| formula | case | method | remark | result |
|---|---|---|---|---|
| In-Ga-Zn oxide (amorphous, 5:1:3 metal atomic ratio) | In atom (bonded to 5 O; 3.82 Å from the defect) at an O vacancy holding two H (charge +2; as one H on metal and a hydroxyl; the missing O was bonded to 2 In and 2 Zn; nearest metals In at 1.9 Å, Zn at 2.1 Å, Zn at 2.2 Å, In at 2.6 Å and Zn at 3.7 Å) | r²SCAN | such values missed their lab check, which had only other elements; a learned potential made the glass | quadrupole coupling C_Q of ¹¹⁵In 245 MHz; field-gradient asymmetry η 0.70 |
| In$_{2}$O$_{3}$ in the amorphous phase | In atom (bonded to 6 O; 3.90 Å from the defect) at interstitial H (charge -1; as H on metal; nearest metals In at 1.9 Å, In at 2.0 Å, In at 2.8 Å, In at 3.3 Å and In at 3.6 Å) | r²SCAN | such values missed their lab check, which had only other elements; a learned potential made the glass; usually not the lowest form at this charge | quadrupole coupling C_Q of ¹¹⁵In -191 MHz; field-gradient asymmetry η 0.02 |
| amorphous In-Zn oxide (In:Zn = 2:1) | In atom (bonded to 6 O; 3.63 Å from the defect) at an O vacancy holding one H (charge +1; as H on metal; the missing O was bonded to 2 In and 1 Zn; nearest metals Zn at 1.8 Å, In at 2.1 Å, In at 2.6 Å, In at 3.7 Å and Zn at 3.8 Å) | LAK on r²SCAN geometries | such values missed their lab check, which had only other elements; a learned potential made the glass; includes a lasting rearrangement of the glass | quadrupole coupling C_Q of ¹¹⁵In -215 MHz |
| In-Ga-Zn oxide (amorphous, 3:2:1 metal atomic ratio) | In atom (bonded to 6 O at 2.09 to 2.40 Å), quenched, defect-free, sample ID 5 | r²SCAN | such values missed their lab check, which had only other elements; a learned potential made the glass | quadrupole coupling C_Q of ¹¹⁵In -156 MHz; field-gradient asymmetry η 0.39 |